At the DFT-PBEsol level, monoclinic intermetallic CaNi<sub>2</sub>Ga (space group C2/m, no. 12) shows an average DOS within approximately ±0.4 eV of the Fermi level of 0.526 states/eV per atom.
At the DFT-HSE06 level, Ag-site Cu (Cu<sub>Ag</sub>) in rhombohedral silver aluminum sulfide (space group R-3m, no. 166) (14.3% Cu) shows an a-axis lattice constant of 3.541 Å, a c of 21.66 Å, a mean dopant–neighbour distance over the 2 closest atoms of 2.204 Å and a per-atom volume change ΔV/V<sub>0</sub> of -0.810 %.
At the DFT-r2SCAN level, neutral antisite Zr on the Zn sublattice (Zr<sub>Zn</sub>) in tetragonal intermetallic Sc<sub>2</sub>ZrZn (space group P4/mmm, no. 123) (32-atom cell) shows a mean outward relaxation of the nearest neighbours around the defect of 0.038 Å and a maximum host-atom displacement Δr<sub>max</sub> of 0.112 Å.
According to DFT-HSE06, neutral antisite Ta on the Nb sublattice (Ta<sub>Nb</sub>) (site 1 of 2) in rhombohedral TaNb<sub>4</sub>C<sub>5</sub> (tantalum niobium carbide) (space group R-3m, no. 166) (40-atom cell) has an average DOS within approximately ±0.4 eV of the Fermi level of 0.295 states/eV per atom.